| compound | system | theory | remark | result |
|---|---|---|---|---|
| thermal atomic layer deposition of cobalt on Co(0001) from cobalt acetylacetonate (Co(acac)2) and Al(CH3)3 | doses: 10 Pa for 2 s then 100 Pa for 10 s, with 5 s purges, acac: acetylacetonate | a mean-field microkinetic model on optB88-vdW//rev-vdW-DF2 (worse than guessing on published processes) | this model missed its lab check; the model has no sink for the precursor's carbon, so any that stays limits growth; saturation is unsure, as dense layers rebuild the surface; no growth of Co, with solid C favoured; that may be false, as this functional puts deposition too far uphill | net Co deposition per ALD cycle at 100 °C 0.00 atoms/nm²; net Co deposition per ALD cycle at 200 °C 0.00 atoms/nm²; net Co deposition per ALD cycle at 300 °C 0.00 atoms/nm²; net Co deposition per ALD cycle at 400 °C 0.00 atoms/nm² |
| CoSi2 ALD (thermal, substrate: Si-terminated CoSi2(111), pulse 1: Co(acetylacetonate)2, pulse 2: SiH4) | doses: 10 Pa for 2 s then 100 Pa for 10 s, with 5 s purges, acac: acetylacetonate | a mean-field microkinetic model on rev-vdW-DF2 (worse than guessing on published processes) | this model missed its lab check; growth from the precursor alone may be false; the model has no sink for the precursor's carbon, so any that stays limits growth; saturation is unsure, as dense layers rebuild the surface; no growth of CoSi2, with solid SiO2 favoured; that may be false, as this functional puts deposition too far uphill | net Co deposition per ALD cycle at 400 °C 0.013 atoms/nm²; net Si deposition per ALD cycle at 400 °C 0.026 atoms/nm² |